{"formula": "RbGaCr₂O₈", "sg": "C2/m", "xc": "r2SCAN meta-GGA", "field gradient Vzz (Rb) [×10²¹ V/m²]": -4.81, "field gradient's asymmetry (Rb)": 0.17, "quadrupole coupling size (Rb) [MHz]": 15.5, "highest NQR line (Rb) [MHz]": 7.80, "field gradient Vzz (Ga) [×10²¹ V/m²]": 0.99, "field gradient's asymmetry (Ga)": 0.38}
{"formula": "Ba2TiS4", "sg": "I4/mmm", "xc": "r2SCAN+rVV10", "field gradient Vzz (Ba) [×10²¹ V/m²]": -2.11, "field gradient's asymmetry (Ba)": 0.00, "quadrupole coupling size (Ba) [MHz]": 12.0, "highest NQR line (Ba) [MHz]": 6.01, "field gradient Vzz (Ti) [×10²¹ V/m²]": -0.26, "field gradient's asymmetry (Ti)": 0.00}
{"formula": "FrNiNbO₂F₄", "sg": "C2", "xc": "r2SCAN+U", "field gradient Vzz (Ni) [×10²¹ V/m²]": 5.13, "field gradient's asymmetry (Ni)": 0.03, "quadrupole coupling size (Ni) [MHz]": 20.1, "highest NQR line (Ni) [MHz]": 10.0, "field gradient Vzz (Nb) [×10²¹ V/m²]": 13.6, "field gradient's asymmetry (Nb)": 0.69}
{"formula": "PtInGa₂", "sg": "Cmcm", "xc": "r2SCAN meta-GGA", "field gradient Vzz (In) [×10²¹ V/m²]": 20.9, "field gradient's asymmetry (In)": 0.88, "quadrupole coupling size (In) [MHz]": 390, "highest NQR line (In) [MHz]": 60.7, "field gradient Vzz (Ga) [×10²¹ V/m²]": -1.52, "field gradient's asymmetry (Ga)": 0.16}